Computed values

Within r2SCAN+rVV10, Tm<sub>3</sub>As<sub>2</sub>S<sub>3</sub> (No. 139) is found to have a formation energy of -1.96 eV/atom. Within r2SCAN+rVV10, RbGaO<sub>2</sub> (No. 61) is found to have a formation energy of -2.05 eV/atom. Within r2SCAN, Ac2S3 (R-3c) is found to have a formation energy of -2.47 eV/atom. Within r2SCAN+rVV10, K3SbSe3 (P213) is found to have a formation energy of -1.13 eV/atom. Within r2SCAN, ScNb9 (P4/m) is found to have a formation energy of 0.06 eV/atom. Within LDA, MnB<sub>4</sub> (No. 14) is found to have a formation energy of -0.33 eV/atom. Within optB86b-vdW, Zn2GaAl3 (P-3m1) is found to have a formation energy of 0.03 eV/atom. Al<sub>4</sub>Si (No. 166) was studied in r2SCAN, where its formation energy equals 0.13 eV/atom.